{"formula": "Mg2Cu", "sg": "Fddd", "xc": "optB88-vdW", "density of states within about 0.4 eV of the Fermi energy [states/eV per atom]": 0.326}
{"formula": "monoclinic Y6Rh5Ga", "sg": "C2/m", "xc": "r²SCAN+D3(BJ)", "density of states within about 0.4 eV of the Fermi energy [states/eV per atom]": 0.516}
{"formula": "tetragonal Zr2RhPt3Si4", "sg": "P-4m2", "case": "substitutional Sc on the Zr site (Sc(Zr)), substituted fraction x = 1/8", "xc": "PBEsol", "density of states within about 0.4 eV of the Fermi energy [states/eV per atom]": 0.265}
{"formula": "tetragonal Sr2Cu4AsSb3", "sg": "P-4m2", "case": "neutral Sr vacancy (V(Sr)), 30 atoms/cell", "xc": "r²SCAN+SOC", "density of states within about 0.4 eV of the Fermi energy [states/eV per atom]": 0.335}